According to PBEsol on HSE06 geometries, the complex formed by substitutional Hf on the Al site and substitutional Hf on the Al site in AlN (charge 0, spin 1, about Cs symmetry, nucleus: N with 2 Al at 1.80 to 1.85 Å and 2 Hf at 2.06 Å, 2.06 Å from the atom with the most spin) (remark: the ground state is unsure) has an isotropic ¹⁴N hfcc of 0.23 MHz, a nitrogen-14 anisotropic hyperfine parameter (A∥ − a)/2 of 1.06 MHz, a CQ(¹⁴N) of 0.56 MHz and a net spin within the atom's Voronoi cell of 0.120 electrons. At the PBEsol on HSE06 geometries level, N on O's site next to N on O's site in monoclinic ZrO2 in P21/c (charge +1, spin 1/2, on the O site with 3 Zr at a mean 2.09 Å and the O site with 3 Zr at a mean 2.09 Å, about C1 symmetry, nucleus: N with 1 N at 1.35 Å and 2 Zr at 2.11 to 2.21 Å, part of the defect and with the most spin) shows an isotropic ¹⁴N hfcc of 13.3 MHz, a nitrogen-14 anisotropic hyperfine parameter (A∥ − a)/2 of 24.9 MHz, a CQ(¹⁴N) of -3.87 MHz and a net spin within the atom's Voronoi cell of 0.513 electrons. At the r2SCAN on HSE06 geometries level, Li on Ga's site next to Si on Ga's site in wurtzite GaN in P63mc (charge 0, spin 1/2, about Cs symmetry, nucleus: N with 3 Ga at 1.94 Å, with the most spin) (remark: in a test radical the isotropic part was over 25% off the all-electron value) shows an isotropic ¹⁴N hfcc of 50.2 MHz and a nitrogen-14 anisotropic hyperfine parameter (A∥ − a)/2 of 33.8 MHz. According to PBEsol on HSE06 geometries, substitutional Hg on the Si site in beta-Si₃N₄ (charge -3, spin 1/2, about Cs symmetry, nucleus: N with 3 Si at 1.74 to 1.79 Å, 2.61 Å from the atom with the most spin) (remark: this charge is never the stable one) has an isotropic ¹⁴N hfcc of 7.11 MHz, a nitrogen-14 anisotropic hyperfine parameter (A∥ − a)/2 of 4.43 MHz, a CQ(¹⁴N) of -1.82 MHz and a net spin within the atom's Voronoi cell of 0.089 electrons. At the r2SCAN on HSE06 geometries level, the complex formed by substitutional Mg on the Hf site and substitutional N on the O site in o-HfO₂ in #29 (charge +2, spin 1/2, on the O site with 3 Hf at a mean 2.10 Å, about C1 symmetry, nucleus: N with 2 O at 1.34 to 1.36 Å, 1 Mg at 2.29 Å and 1 Hf at 2.31 Å, part of the defect and with the most spin) (remark: the electron may be partly the host's own; in a test radical the isotropic part was over 25% off the all-electron value) shows an isotropic ¹⁴N hfcc of 49.0 MHz and a nitrogen-14 anisotropic hyperfine parameter (A∥ − a)/2 of 36.5 MHz. At the r2SCAN on HSE06 geometries level, the complex formed by substitutional Al on the Si site and antisite O on the N sublattice in sinoite (Si₂N₂O) (charge -1, spin 1/2, about C1 symmetry, nucleus: N with 3 Si at 1.72 to 1.74 Å, 1.74 Å from the atom with the most spin) (remark: this charge is never the stable one; in a test radical the isotropic part was over 25% off the all-electron value) shows an isotropic ¹⁴N hfcc of 27.2 MHz and a nitrogen-14 anisotropic hyperfine parameter (A∥ − a)/2 of 3.32 MHz. According to PBEsol on HSE06 geometries, the complex formed by substitutional Al on the B site and substitutional Be on the B site in h-BN in #194 (at the measured lattice, charge +1, spin 1, about C1 symmetry, nucleus: N with 2 B at 1.42 to 1.44 Å and 1 Al at 1.78 Å, 2.83 Å from the atom with the most spin) has an isotropic ¹⁴N hfcc of 1.49 MHz, a nitrogen-14 anisotropic hyperfine parameter (A∥ − a)/2 of 4.10 MHz, a CQ(¹⁴N) of -1.77 MHz and a net spin within the atom's Voronoi cell of 0.167 electrons. At the hybrid DFT (HSE06) level, the complex formed by substitutional B on the C site and substitutional N on the C site in 3C-SiC (3C polytype, charge +1, spin 1/2, about Cs symmetry, nucleus: N with 4 Si at 1.88 to 1.92 Å, part of the defect, 3.11 Å from the atom with the most spin) shows an isotropic ¹⁴N hfcc of -0.57 MHz, a nitrogen-14 anisotropic hyperfine parameter (A∥ − a)/2 of 0.06 MHz, a CQ(¹⁴N) of -0.34 MHz, a quadrupolar asymmetry parameter ηQ of 0.27, a net spin within the atom's Voronoi cell of -0.002 electrons and a PAW-sphere p spin population of the atom of -0.001 electrons.